First-principles data

formula, space group, case, theory, remark, result
CdSnAs2(11-20), R-3m, 8.0-Å-thick slab, r²SCAN, -, surface energy 0.52 J/m2
Zn3HgS2Te2, P3m1, -, SevenNet-0 (machine-learned potential), doubtful: the cell and its end members may not have kept one structure, energy of mixing from Zn2STe and Hg2STe in the P3m1 structure 6.654 meV/atom
Li6MgCl8, I4/mmm, "substitutional Co impurity at the Li site, site fraction 1/12", GGA-PBE, -, net spin moment of the cell 2 μB; largest spin moment on one atom 1.772 μB
HfSiC2, P3m1, "neutral Si-on-Hf antisite (site 2 of 3), 36-atom cell, from the pure elements", r²SCAN, -, formation energy 0.70 eV
ordered W0.5Mo0.5O3, P4cc, "neutral Mo antisite on the W site, 32-atom host supercell", HSE06@PBE, -, calculated widest gap near the Fermi level 2.345 eV; calculated gap between filled and empty levels 2.345 eV
In3AlGa2N6, P31m, -, GGA-PBE, -, density 6.017 g/cm³; mean distance to the nearest neighbour 1.986 Å; lattice constant a 5.850 Å; lattice constant c 5.540 Å; mean distance from Ga to its 4 nearest neighbours 2.034 Å; mean distance from Al to its 4 nearest neighbours 1.954 Å
Ta2NbCo8Al, C2/m, -, RPBE, doubtful: it includes the strain energy of another functional's geometry, energy of mixing from Ta3Co8Al and Nb3Co8Al in the C2/m structure 0.243 meV/atom
Ga3Al3PSb5, P3m1, "neutral Ga vacancy (site 2 of 3), 36-atom cell", HSE, doubtful, net spin moment of the cell 0.033 μB; largest spin moment on one atom 0.008 μB